Calculated properties

With ωB97M-V/SMD//B3LYP-D4, we obtain for the aqueous cleavage of the Si-Si bond of SiH2(OH)-SiH3 (a cluster model of silicon) by water (helped by H3PO4) (3 further explicit waters, etchant at 1 mol/L, direct path with no adduct) (remark: this method missed its lab check) a ΔE‡_elec(gas) contribution to ΔG‡ (25 °C) of 118.7 kJ mol⁻¹, a continuum solvation contribution to the Gibbs energy of activation at 25 °C of -62.4 kJ mol⁻¹, a ZPE contribution to ΔG‡ at 25 °C of 4.8 kJ mol⁻¹, a thermal enthalpy contribution to ΔG‡ at 25 °C of -3.0 kJ mol⁻¹ and an activation entropy term −TΔS‡ at 25 °C of 56.3 kJ mol⁻¹.
With r2SCAN, we obtain for an In atom (bonded to 5 O; 2.76 Å from the defect) at an O vacancy holding one H (charge +1; as H on metal; the missing O was bonded to 3 In and 1 Zn; nearest metals Zn at 2.0 Å, In at 2.3 Å, In at 2.4 Å, In at 2.8 Å and In at 2.8 Å) in amorphous In-Ga-Zn-O (In:Ga:Zn = 5:1:6) (remark: such values missed their lab check, which had only other elements; a learned potential made the glass; the sign means little, as η is near 1) a QCC C_Q for In-115 of -154 MHz and an electric-field-gradient (EFG) asymmetry η of 0.97.
With r2SCAN-D4/SMD//B3LYP-D4, we obtain for the reaction of SiH(SiH₃)F-SiH₃ (a silicon cluster model) with H₃O⁺ in water that hydrolyzes the Si–Si bond (plus 3 explicit H2O, etchant conc. 1 M, proceeding directly with no adduct on a path other than the lowest found) (remark: this method missed its lab check; probably too high, as the hydronium must stay beside the bond) a ΔG‡(25 °C, largest rise from reactants or any earlier minimum) of 154.6 kJ mol⁻¹.
With HSE06 on r2SCAN+rVV10 geometries, we obtain for the 180° (101̄0) wall in R3c-structured LiNbO₃ (X-wall, -1% biaxial strain in the basal plane) (remark: not checked against measurements; the cell's two walls differ) an energy barrier for domain-wall motion by one step, per unit area of 22.9 mJ/m².
With PBEsol, we obtain for the band of the scissor of OH2 bonded to Mg (one mode per cell) at the reacting site before the step Mg-O-H* + HfCl4 → Mg-O-HfCl3* + HCl (earlier: MgCp2 binds at O-H and loses Cp as CpH, then H2O replaces the grafted group's Cp with OH, releasing CpH) on α-cristobalite SiO₂(101) with a single-silanol density of 4.9 nm⁻² (cell covering 1.6 square nanometres) (remark: not checked against measurements; other bonds also changed, which the equation doesn't show; rough, from few k-points) a per-cell infrared absorption intensity summed over x and y in the surface plane of 51 km/mol.
With HSE06, we obtain for a Si atom (bonded to 1 F at 1.60 Å, 1 O at 1.65 Å, 1 Si at 2.32 Å and 1 Ge at 2.33 Å; bonded to the added F; 0.8 Å into the Si0.5Ge0.5 from the Si0.5Ge0.5/SiO2 interface at the channel's upper face) at a Si dangling bond (backed by one Ge, one O and one Si) with added F (charge 0; 0.2 Å into the Si0.5Ge0.5 from the Si0.5Ge0.5/SiO2 interface at the channel's upper face) in a stack of HfO2/SiO2 on Si0.5Ge0.5(001) strained to Si (remark: one small model of the interface; the alloy is an ordered stand-in) an IAO partial charge on Si in the ground state of 1.14 e.
With r2SCAN, we obtain for interstitial hydrogen in an m-HfO₂(010) stack contacted on both sides by Mo(110) electrodes (at a distance of 7.6 Å from the surface atomic plane of the electrode at interface 1, within monoclinic HfO₂, areal concentration 9.4×10¹³ cm⁻²) (remark: one site in one model) a q at E_F of the electrode of -1 e, a ΔN_Bader of the electrode due to the defect (positive for electrons gained) of -0.23, a q_B(H), the net Bader charge of -0.52 e and a shortest bond length of the H atom, to Hf of 1.930 Å.
Calculations on an ordered monolayer of the carboxylic acid C12H24O2 (R-COOH → RCOO* + ½ H2, R = undecyl) on bare RuAl(110) (3.19 molecules per nm², 2 per cell) with rev-vdW-DF2 (remark: this kind of calculation missed its lab check; r2SCAN+rVV10's magnetism here may be an artefact) yield a SAM thickness (uncoated surface's top atom to molecules' top atom, H atoms excluded) of 11.0 Å.
Calculations on a ZrO₂(001) thin-film capacitor (polar Pca21 phase, LaO-terminated LaNiO₃(001) electrodes, short-circuited) (8 cation monolayers, strained cubic perovskite LaNiO₃ fitted to the film, sharp single-domain model, polarization zero in cubic fluorite) with PBEsol on r2SCAN+rVV10 geometries (remark: the same calculation in r2SCAN+rVV10 missed its lab check; the electrode is strained by up to 5.7%; an electrode reconstructed; includes any change in the interface's bonding) yield a change in electron barrier height on polarisation reversal (pointing away from the electrode minus towards it) of 0.34 eV.
With PBEsol on HSE06 geometries, we obtain for Fe on Hf's site in HfZrO4 (Pc) (polar orthorhombic phase, Hf and Zr in alternate (001) planes, charge +1, spin 5/2, about C1 symmetry, nucleus: O with 1 Fe at 1.88 Å, 1 Hf at 2.11 Å and 1 Zr at 2.23 Å, 1.88 Å from the atom with the most spin) (remark: a lower, rearranged state exists; not a gapped ground state in this method) a ¹⁷O isotropic hyperfine coupling constant of -3.80 MHz, a ¹⁷O dipolar hyperfine coupling T (A∥ = a_iso + 2T) of -5.49 MHz, an e²qQ/h for ¹⁷O of -3.69 MHz and a site spin magnetisation (Voronoi-cell integration) of 0.170 electrons.
Calculations on an O atom (bonded to 3 Ga; 3.16 Å from the defect) at an O vacancy (charge +2; the missing O was bonded to 2 Ga and 1 Zn; nearest metals Ga at 1.6 Å, Ga at 2.4 Å, Zn at 2.8 Å, Ga at 3.4 Å and Ga at 3.6 Å) in amorphous gallium-zinc oxide (5:1 Ga:Zn) with HSE06 on r2SCAN geometries (remark: such values missed their lab check; a learned potential made the glass) yield an oxygen-17 quadrupolar coupling C_Q of 5.92 MHz.
With rev-vdW-DF2, we obtain for the reaction Al(CH3CH(CH2)CH3)(dmap)* → Al(dmap)* + CH3CH(CH2)CH3* on Al/Cu-terminated θ-CuAl2(101) (dmap: 1-dimethylamino-2-propoxide) an Al-C bond length in the transition state (breaking bond) of 2.62 Å, a transition-state imaginary-mode wavenumber with immobile slab atoms, sign dropped of 67 cm-1, a net atomic Bader charges summed over the adsorbate in the transition state of -0.04 e and a zero-point energy contribution to the forward activation barrier of -0.04 eV.
With ωB97M-V//ωB97X-D3(BJ), we obtain for the gas-phase dissociation CoCp(PF3)⁺ → CoCp⁺ + PF3 (remark: not checked against measurements; a ground state's spin is unsure) a dissociation energy at 0 K of 1.20 eV.
Calculations on an As dangling bond backed by one each of Al, Ga and In, with an Br atom added, near the interface of Al₂O₃ on As-terminated In₀.₅Ga₀.₅As(001) (In₀.₅Ga₀.₅As side of interface 2 with Al₂O₃ (lower In₀.₅Ga₀.₅As(001) face, As-terminated), distance 0.8 Å) with TASK (remark: one site in one model; a lower structure may be missing; the passivant doesn't stay bonded at the defect; includes a wider rearrangement of the stack; the defect moves or rebonds away from this site; the same calculation in HSE06 missed its lab check) yield a defect transition level (-1/-2) above E_V of In₀.₅Ga₀.₅As of 0.31 eV.
Calculations on the transition state of the gas-phase abstraction Ru(cod)(CO)3 + Cl → Ru(cyclo[CH2CH2CHCHCH2CHCHCH])(CO)3 + HCl (doublet path; cod: 1,5-cyclooctadiene) with ωB97X-D3(BJ) yield an absolute value of the imaginary frequency of 1373 cm-1, a length of the additional Ru-Cl bond between the two reactants of 3.28 Å, a Ru-Cl Mayer bond order (extra bond between the reactants) of 0.20, a Hirshfeld charge of the first reactant fragment of 0.34 e and a net spin population (α − β) on the first reactant moiety of 0.91.
With ωB97M-V without VV10//ωB97X-D3(BJ), we obtain for gaseous Hf(SiH3)(NMe2)3 (name: tris(dimethylamido)(silyl)hafnium) (remark: not checked against measurements) a static isotropic electronic polarizability α_iso of 27.2 Å^3.